{"compound": "adsorbate-free Ru (0001) facet", "system": "surface Ru atom (bonded to 9 Ru, and to S of the adsorbate; level with the adsorbate-free surface's top heavy atom; one of 2 alike) beside reacted BuSH (split into C4H9S (on Ru) and H (on Ru)), coverage 0.99 × 10¹⁴ cm⁻²", "method": "PBEsol ΔSCF on r²SCAN+rVV10 geometries", "remark": "its lab check passed, but had no case like this; other products may be lower", "Ru 3d5/2 BE (vs. E_F, one-point calibration to experiment) [eV]": 279.73, "E_B(Ru 3d5/2) − E_B(substrate Ru 3d5/2) [eV]": -0.26}